HfO4Zr (P21), Na substituting for Zr, chemically ordered alloy by HSE (remark: this charge state isn't settled) -> nearest-neighbour Na–O distance, charge state -3 2.18 angstrom, distance of the Na atom from the lattice site, charge -3 0.06 angstrom
atomic Cl overlayer on the mixed Sc/Si termination of ScSi(010) (axis convention c < a < b), lateral cell area: 1.16 nm² by harmonic free energies on optB88-vdW//rev-vdW-DF2 (remark: not checked against measurements; rough, and ignores reactions; a lower bound, as no denser layer was counted) -> steady coverage at thermodynamic equilibrium under 10 Pa Cl2 at 200 °C 10.3 per nm², steady coverage at thermodynamic equilibrium under 10 Pa Cl2 at 300 °C 10.3 per nm², steady coverage at thermodynamic equilibrium under 10 Pa Cl2 at 400 °C 10.3 per nm²
H-covered 4H-SiC(000-1) with bilayer steps, band of the Si-H stretch of SiH3 bonded to Si (3 modes per cell) at the reacting site after the step SiH2(g) + H* → SiH3* (at a surface Si atom at a step's edge; with very narrow terraces), 2.6 nm² cell by GGA-PBEsol (remark: not checked against measurements; the product may have lower forms; rough, from few k-points) -> infrared band strength per cell, summed over the two in-plane axes 360 km/mol
OH-bearing a-InGaZnO4 + 0.9 HF(ads)/nm² in a rearranged geometry, removal of one surface atom as H2O(g), A = 1.16 nm² per surface cell by r2SCAN+rVV10 (remark: not checked against measurements; an upper bound; one patch of a glass that a learned potential made) -> ΔE_removal at the most favorable site found, with any ligands drawn from the surface 1.88 eV